Within GGA-PBEsol, rhombohedral ZnCu3MnHf (space group R3m) (remark: not the ground state) is found to have a formation energy of -0.02 eV/atom.

rhombohedral TiO3 (space group R-3m) was studied in vdW-DF (remark: doubtful: it includes the strain energy of another functional's geometry), where its formation energy equals -1.98 eV/atom.

Within HSE, Sn5S2SeTe2 (space group C2/m) is found to have a formation energy of -0.30 eV/atom.

Within HSE, trigonal Zn2Pt (space group P-3m1) is found to have a formation energy of -0.33 eV/atom.

hexagonal titanium mononitride (space group P6_3/mmc) was studied in GGA-PBEsol, where its formation energy equals -1.81 eV/atom. Experimentally, TiN (face-centred cubic, Fm-3m) has a formation enthalpy of -336.6 kJ/mol (298 K).

hexagonal BeNaSb (space group P-6m2) was studied in rSCAN (remark: doubtful: it includes the strain energy of another functional's geometry), where its formation energy equals -0.28 eV/atom.

Within SevenNet-0 (machine-learned potential), tetragonal AuY4La (space group P4/mmm) is found to have a formation energy of -0.30 eV/atom.

MgRhCuSn (space group F-43m) was studied in PET-OMat-S (machine-learned potential), where its formation energy equals -0.32 eV/atom.

Mo3CP2 (space group R32) was studied in HSE (remark: doubtful: it includes the strain energy of another functional's geometry), where its formation energy equals -0.35 eV/atom.

hexagonal Zn2CaO3 (space group P6_3mc) was studied in GGA-PBEsol, where its formation energy equals -1.86 eV/atom.

NaAu (space group Cmcm) was studied in PET-OMAD-S (machine-learned potential), where its formation energy equals -0.18 eV/atom.

Within r2SCAN+rVV10, tetragonal Bi3GaMn2 (space group P-4m2) is found to have a formation energy of 0.10 eV/atom.

Within r²SCAN, hexagonal Al3RhIr2Zr3 (space group P-62m) is found to have a formation energy of -1.00 eV/atom.

Within BEEF-vdW, NiCu5 (space group P2/m) (remark: doubtful: it includes the strain energy of another functional's geometry) is found to have a formation energy of 0.03 eV/atom.

trigonal MgRbSbBr6 (space group P312) was studied in PET-OMat-S (machine-learned potential), where its formation energy equals -1.33 eV/atom.

Within optB88-vdW, cubic ordered Sc3Al0.5Ga0.5N (space group Fm-3m) is found to have a formation energy of -1.24 eV/atom.

Mg3Au2Cu (space group Cmmm) was studied in r²SCAN, where its formation energy equals -0.43 eV/atom.

ZrAu4Ag (space group C2/m) was studied in AM05, where its formation energy equals -0.33 eV/atom.

monoclinic Al2ScCu3O6 (space group C2/m) was studied in optB88-vdW (remark: doubtful: it includes the strain energy of another functional's geometry), where its formation energy equals -2.44 eV/atom.

trigonal boron monoselenide (space group P-3m1) was studied in rev-vdW-DF2, where its formation energy equals -0.16 eV/atom.

Within r²SCAN, rhombohedral Zn2CdBeO4 (space group R3m) is found to have a formation energy of -1.67 eV/atom.

tetragonal ordered Cs0.5Rb0.5LiSe (space group P4mm) was studied in mBEEF, where its formation energy equals -1.33 eV/atom.

Cd6SeTe5 (space group P3m1) was studied in PET-OMat-S (machine-learned potential), where its formation energy equals -0.48 eV/atom.

Within optB86b-vdW, monoclinic ordered InP0.6As0.2Sb0.2 (space group Cm) (remark: doubtful: it includes the strain energy of another functional's geometry) is found to have a formation energy of -0.14 eV/atom.